Calculated properties

Q: What does DFT-HSE06 give for a Nb substitutional on Zr (3-fold site) in Zr<sub>3</sub>GeN<sub>2</sub> (space group No. 194) (on 1 of 18 sublattice sites)?
A: The density of states within about 0.4 eV of the Fermi energy is 0.284 states/eV per atom.

Q: What does DFT-r2SCAN give for Zn4CdS4Se (space group I-4)?
A: The m<sub>h</sub>* (harmonic average over directions) is 0.369 m_e and the ΔH<sub>mix</sub> relative to Cd<sub>5</sub>S<sub>4</sub>Se (I-4) and Zn<sub>5</sub>S<sub>4</sub>Se (I-4) is 5.379 meV atom⁻¹.

Task: estimate the DFT (LDA) result for a neutral Al vacancy in ZnAl2Se4 (space group P-42m) (56-atom cell, from the pure elements) (remark: doubtful: it includes the strain energy of another functional's geometry).
Answer: E<sub>f</sub> 4.34 eV

Task: estimate the optB88-vdW result for an Ag substitutional on Na (site 1 of 2) in weberite-type Na<sub>2</sub>Te<sub>2</sub>O<sub>7</sub> (on 1 of 8 sublattice sites).
Answer: total spin magnetic moment of the cell 0.000 μB and highest spin magnetic moment among all atomic sites 0.000 μB